[DFT-PBEsol] monoclinic MoNbO8Ti2 [C2/m], -2% biaxial strain in the (010) plane: lattice parameter along the a axis = 9.253 angstrom, cell length b = 5.981 angstrom, c = 4.628 angstrom, density = 5.350 g cm⁻³, mean nearest-neighbour distance = 1.959 angstrom, smallest first-neighbour distance of oxygen = 1.956 angstrom
[r²SCAN+D3(BJ)] trigonal ordered W0.5Mo0.5SSe [P3m1]: lattice parameter along the a axis = 3.233 angstrom, c = 12.67 angstrom, density = 7.262 g cm⁻³, mean nearest-neighbour distance = 2.447 angstrom
[DFT-r2SCAN] monoclinic Ge4SiSn [P21]: lattice parameter along the a axis = 7.041 angstrom, cell length b = 6.711 angstrom, c = 7.043 angstrom, density = 5.038 g cm⁻³, mean nearest-neighbour distance = 2.447 angstrom, ∠(a, c) of the conventional cell = 120.0 degrees
[DFT-r2SCAN] ZrNi6Si6 [P6/mmm]: lattice parameter along the a axis = 4.914 angstrom, c = 7.524 angstrom, density = 6.458 g cm⁻³, mean nearest-neighbour distance = 2.368 angstrom, smallest first-neighbour distance of zirconium = 2.593 angstrom, maximum first-shell Zr–neighbour separation r_max = 3.100 angstrom
[DFT-PBEsol] cubic O4SiTi [F-43m], at 2 GPa: lattice parameter along the a axis = 7.864 angstrom, density = 1.911 g cm⁻³, mean nearest-neighbour distance = 1.646 angstrom, smallest first-neighbour distance of titanium = 1.787 angstrom, maximum first-shell Ti–neighbour separation r_max = 1.787 angstrom, relative volume change = -1.653 %
[DFT-PBE] rhombohedral Al4NiPt3 [R3]: lattice parameter along the a axis = 6.879 angstrom, c = 8.407 angstrom, density = 10.87 g cm⁻³, mean nearest-neighbour distance = 2.534 angstrom
[DFT-PBE] LaYSc2O6 [P-6m2], +3% uniaxial strain along [1-100]: lattice parameter along the a axis = 3.750 angstrom, c = 24.56 angstrom, density = 4.688 g cm⁻³, mean nearest-neighbour distance = 2.126 angstrom, smallest first-neighbour distance of yttrium = 2.324 angstrom, maximum first-shell Y–neighbour separation r_max = 2.379 angstrom
[rev-vdW-DF2] orthorhombic Br2Pb [Cmce], +1% biaxial strain in the (001) plane: lattice parameter along the a axis = 4.505 angstrom, cell length b = 7.597 angstrom, c = 12.79 angstrom, density = 5.567 g cm⁻³, mean nearest-neighbour distance = 3.056 angstrom, smallest first-neighbour distance of bromine = 3.056 angstrom [experiment: unstrained Br2Pb (Pnma): density 6.66 g/cm³ (298 K)]
[DFT-PBEsol] trigonal ordered Mg0.5Zn0.5O [P3m1]: lattice parameter along the a axis = 3.267 angstrom, c = 5.129 angstrom, density = 4.261 g cm⁻³, mean nearest-neighbour distance = 1.973 angstrom
[DFT-PBE] CdTe: lattice parameter along the a axis = 6.595 angstrom, density = 5.557 g cm⁻³, mean nearest-neighbour distance = 2.856 angstrom [experiment: a = 6.477 Å (cubic), density 5.85 g/cm³ (300 K)]
[DFT-r2SCAN] La3YO6 [Pm]: lattice parameter along the a axis = 6.046 angstrom, cell length b = 3.879 angstrom, c = 6.691 angstrom, density = 6.366 g cm⁻³, mean nearest-neighbour distance = 2.346 angstrom, ∠(a, c) of the conventional cell = 90.23 degrees
[DFT (LDA)] ordered WS1.5Se0.5, freestanding sheet: lattice parameter along the a axis = 3.152 angstrom, cell length b = 5.454 angstrom, mean nearest-neighbour distance = 2.401 angstrom, vertical height h between the lowest and highest atoms = 3.271 angstrom, smallest first-neighbour distance of sulfur = 2.376 angstrom, maximum first-shell S–neighbour separation r_max = 2.389 angstrom
[DFT-PBEsol] corundum-type Ti2O3 [R-3c], +2% biaxial strain in the (0001) plane: lattice parameter along the a axis = 5.145 angstrom, c = 13.60 angstrom, density = 4.594 g cm⁻³, mean nearest-neighbour distance = 2.017 angstrom, smallest first-neighbour distance of oxygen = 2.017 angstrom, maximum first-shell O–neighbour separation r_max = 2.068 angstrom [experiment: unstrained Ti2O3 (corundum, R-3c): density 4.574 g/cm³ (298 K, X-ray diffraction); unstrained Ti2O3 (α-Al2O3 type, R-3c): a = 5.15, c = 13.61 Å]
[DFT-PBEsol] MnNbO4 [Cmmm], at 4 GPa: lattice parameter along the a axis = 6.431 angstrom, cell length b = 6.512 angstrom, c = 3.001 angstrom, density = 5.598 g cm⁻³, mean nearest-neighbour distance = 1.948 angstrom, ⟨d⟩ from the Mn site to its 6 NNs = 1.949 angstrom [experiment: MnNbO4 (rutile, P42/mnm) at ambient pressure: density 5.02 g/cm³ (293 K, pycnometry)]
[DFT-PBE] cubic Co [Fm-3m], +0.75% uniaxial strain along [111]: lattice parameter along the a axis = 3.523 angstrom, density = 8.953 g cm⁻³, mean nearest-neighbour distance = 2.484 angstrom, smallest first-neighbour distance of cobalt = 2.484 angstrom, maximum first-shell Co–neighbour separation r_max = 2.499 angstrom, ⟨ε_⊥⟩ = -0.165 % [experiment: unstrained Co (fcc, Fm-3m): density 8.8 g/cm³ (298 K); unstrained Co (β, fcc, Fm-3m): a = 3.544 Å (298 K)]
[DFT-PBEsol] orthorhombic MoN2Ti [Pmm2], +1% biaxial strain in the (100) plane: lattice parameter along the a axis = 2.742 angstrom, cell length b = 2.874 angstrom, c = 4.959 angstrom, density = 7.301 g cm⁻³, mean nearest-neighbour distance = 2.140 angstrom, smallest first-neighbour distance of nitrogen = 2.138 angstrom
[DFT-PBE] orthorhombic CoNi3Si4 [Pmc21], +2.4% biaxial strain in the (001) plane: lattice parameter along the a axis = 3.315 angstrom, cell length b = 11.73 angstrom, c = 5.101 angstrom, density = 5.815 g cm⁻³, mean nearest-neighbour distance = 2.293 angstrom, smallest first-neighbour distance of silicon = 2.270 angstrom
[PBE+U] orthorhombic ordered Na0.5Li0.5MnO2 [Imma]: lattice parameter along the a axis = 6.115 angstrom, cell length b = 8.665 angstrom, c = 6.165 angstrom
[rev-vdW-DF2] MgSn2GeO4 [Cm]: lattice parameter along the a axis = 4.824 angstrom, cell length b = 4.491 angstrom, c = 11.45 angstrom, density = 5.415 g cm⁻³, mean nearest-neighbour distance = 2.026 angstrom, ∠(a, c) of the conventional cell = 99.94 degrees
[DFT-PBE] KNaCo4Se4 [C2/m], -1.5% biaxial strain in the (001) plane: lattice parameter along the a axis = 13.23 angstrom, cell length b = 3.806 angstrom, c = 7.769 angstrom, density = 5.407 g cm⁻³, mean nearest-neighbour distance = 2.514 angstrom, smallest first-neighbour distance of cobalt = 2.330 angstrom
[DFT-PBEsol] rhombohedral Cl12Cs4HfSn [R-3m], +1.5% biaxial strain in the (10-10) plane: lattice parameter along the a axis = 7.286 angstrom, c = 36.34 angstrom, density = 3.695 g cm⁻³, mean nearest-neighbour distance = 2.712 angstrom, smallest first-neighbour distance of tin = 2.448 angstrom, maximum first-shell Sn–neighbour separation r_max = 2.453 angstrom
[PBE+D3(BJ)] monoclinic As2Cl2MoTa [Cm]: lattice parameter along the a axis = 12.29 angstrom, cell length b = 3.250 angstrom, c = 5.732 angstrom, density = 7.445 g cm⁻³, mean nearest-neighbour distance = 2.476 angstrom, ∠(a, c) of the conventional cell = 104.2 degrees
[DFT-PBEsol] K4HgCS [R3m]: lattice parameter along the a axis = 5.373 angstrom, c = 25.05 angstrom, density = 3.190 g cm⁻³, mean nearest-neighbour distance = 2.693 angstrom, smallest first-neighbour distance of mercury = 1.995 angstrom, maximum first-shell Hg–neighbour separation r_max = 1.995 angstrom
[DFT-PBEsol] tetragonal Al2BiLuO6 [P4/mmm]: lattice parameter along the a axis = 3.705 angstrom, c = 7.421 angstrom, density = 8.705 g cm⁻³, mean nearest-neighbour distance = 1.996 angstrom
[DFT-PBE] tetragonal Co2Fe5Ni2Pd [P4/mmm], -1.5% uniaxial strain along [001]: lattice parameter along the a axis = 2.993 angstrom, c = 13.35 angstrom, density = 8.624 g cm⁻³, mean nearest-neighbour distance = 2.480 angstrom, smallest first-neighbour distance of nickel = 2.466 angstrom, maximum first-shell Ni–neighbour separation r_max = 2.595 angstrom
[DFT-PBE] Cu2InGaS4 [I-4], -1.5% biaxial strain in the (001) plane: lattice parameter along the a axis = 5.389 angstrom, c = 11.15 angstrom, density = 4.510 g cm⁻³, mean nearest-neighbour distance = 2.337 angstrom, smallest first-neighbour distance of copper = 2.311 angstrom, maximum first-shell Cu–neighbour separation r_max = 2.320 angstrom
[DFT-r2SCAN] Zn3Sb2 [Pn-3m]: lattice parameter along the a axis = 6.280 angstrom, density = 5.896 g cm⁻³, mean nearest-neighbour distance = 2.719 angstrom [experiment: Zn3Sb2 (orthorhombic): density 6.33 g/cm³]
[DFT-PBEsol] trigonal Mo2W [P-3m1], -1.5% uniaxial strain along [0001]: lattice parameter along the a axis = 4.460 angstrom, c = 2.677 angstrom, density = 13.53 g cm⁻³, mean nearest-neighbour distance = 2.677 angstrom, smallest first-neighbour distance of tungsten = 2.677 angstrom, maximum first-shell W–neighbour separation r_max = 2.727 angstrom
[PBE+D3(BJ)] monoclinic AlBr2Cl2Cu [Cm], -2% uniaxial strain along [010]: lattice parameter along the a axis = 12.08 angstrom, cell length b = 3.505 angstrom, c = 6.586 angstrom, density = 3.867 g cm⁻³, mean nearest-neighbour distance = 2.404 angstrom, smallest first-neighbour distance of chlorine = 2.280 angstrom
[DFT-PBE] hexagonal CLi6S [P-6m2]: lattice parameter along the a axis = 3.993 angstrom, c = 7.219 angstrom, density = 1.428 g cm⁻³, mean nearest-neighbour distance = 2.173 angstrom, smallest first-neighbour distance of sulfur = 2.305 angstrom, maximum first-shell S–neighbour separation r_max = 2.770 angstrom
[DFT-PBE] tetragonal In3PSb2 [I4/mmm]: lattice parameter along the a axis = 4.214 angstrom, c = 17.97 angstrom, density = 6.442 g cm⁻³, mean nearest-neighbour distance = 2.846 angstrom
[DFT-PBEsol] tetragonal As3Ga2In [I-4m2], +2.4% biaxial strain in the (001) plane: lattice parameter along the a axis = 4.198 angstrom, c = 17.05 angstrom, density = 5.293 g cm⁻³, mean nearest-neighbour distance = 2.514 angstrom, smallest first-neighbour distance of gallium = 2.491 angstrom, maximum first-shell Ga–neighbour separation r_max = 2.497 angstrom